Computed values

Calculations on the (210) surface of MoN9 (space group I4/m) with r2SCAN yield a vacuum work function of 4.15 eV.

Calculations on HfAl4GeSb (space group P21/c) with r2SCAN yield a net spin moment of 0.00 μB per atom.

With r²SCAN+U, we obtain for YCu3CrTc3O12 (space group R-3) an incompressibility of 229 GPa.

Calculations on SrZr3CS5 (space group Cmcm) with r2SCAN yield a mean atomic volume of 25.6 Å³ per atom.

With PBEsol+DMFT at 600 K with a fixed double counting, paramagnetic, we obtain for CaLuCo2C2 (space group P-4m2) (double counting: fixed, bands: pbesol, kelvin: 600) a paramagnetic DMFT band gap of 0.0 eV, a DMFT mass renormalization of 2.71, a γ per formula unit (DMFT) of 43.8 mJ/(mol K²), a max. long-lived local moment mz (DMFT, PM phase) of 0.79 μB and a maximum instantaneous local moment along a single axis (DMFT) of 1.55 μB.

With r2SCAN, we obtain for ZrNbSi2 (space group Amm2) a mean atomic volume of 16.4 Å³ per atom.

With r²SCAN+DMFT at 600 K with a fixed double counting, we obtain for Nb3Mn3ZnSi2 (space group Pnma) a spectral weight on magnetic ions normalised to the total at the poorer edge of the DMFT energy gap, assigned 0 if there is no gap or a broad band sets it of 0.00 %.

Calculations on CaGa5Si3 (space group C2/m) with r2SCAN yield a mean atomic volume of 20.2 Å³ per atom.

With PBEsol+DMFT at 600 K with a fixed double counting, paramagnetic, we obtain for Mn2AlC (space group P63/mmc) (double counting: fixed, bands: pbesol, kelvin: 600) a paramagnetic DMFT band gap of 0.0 eV, a DMFT mass renormalization of 3.90, a γ per formula unit (DMFT) of 104.4 mJ/(mol K²), a max. long-lived local moment mz (DMFT, PM phase) of 1.50 μB and a maximum instantaneous local moment along a single axis (DMFT) of 2.39 μB.

Calculations on WRuSi (space group Pnma) with r2SCAN yield a D_calc of 12.50 g/cm^3, a formation energy with respect to competing phases of 141 meV per atom, an atomization energy per atom of 6.61 eV atom⁻¹ and a Fermi-level density of states of 0.31 per eV per atom.

Calculations on MnPdGe2 (space group Pmn2_1) with r2SCAN yield a net spin moment of 0.73 μB per atom.

Calculations on TaV2In (space group P6_3/mmc) with r2SCAN yield a calculated VBM–CBM gap of 0.40 eV.

With r2SCAN, we obtain for AuGe2BO6 (space group C2) an E_form of -1.62 eV atom⁻¹.

With r2SCAN, we obtain for ScRu3Au (space group P2/c) a net spin moment of 0.00 μB per atom.

Calculations on Ti2WO7 (space group P2_1) with r²SCAN+rVV10 yield a mean atomic volume of 12.4 Å³ per atom.

With r2SCAN, we obtain for CaAl2C2 (space group P-3m1) an E_form of -0.36 eV atom⁻¹.

With r2SCAN, we obtain for Li5Rh3O8 (space group R-3m) a D_calc of 5.40 g/cm^3, a formation energy with respect to competing phases of 5 meV per atom, an atomization energy per atom of 4.49 eV atom⁻¹ and a Fermi-level density of states of 0.06 per eV per atom.

Calculations on Sr4O2(SO4)S (space group P1) with r2SCAN yield an E_form of -2.54 eV atom⁻¹.

Calculations on SrLa2ZnO5 (space group P4212) with r2SCAN yield a mean atomic volume of 15.0 Å³ per atom.

Calculations on Cu2CdO4 (space group Fd-3m) with r2SCAN yield a modulus of elasticity in shear of 42 GPa and a Young's modulus of 116 GPa.

Calculations on Sr3PbS (space group Cmcm) with r2SCAN yield an E_form of -1.31 eV atom⁻¹.

With r2SCAN, we obtain for the (-111) surface of Ag2VCO2F6 (space group P-1) a surface energy σ of 0.16 J/m2.

Calculations on SrCa4Si2 (space group I-4m2) with r2SCAN yield a mean atomic volume of 34.5 Å³ per atom.

With optB86b-vdW, we obtain for LiBiO2 (space group Cc) a net spin moment of 0.00 μB per atom.